compound & space group & functional & result \\
\hline
Ag2CuSiTe4 & I-42m & GGA-PBEsol & DOS within ~0.2 eV of E$_{F}$ 0.471 states/eV per atom \\
Ga3Al2P3As2 & R3m & HSE06 & theoretical minimum vertical band gap 2.118 eV; direction-averaged hole mass m$_{h}$ (harmonic mean) 0.249 m_0 \\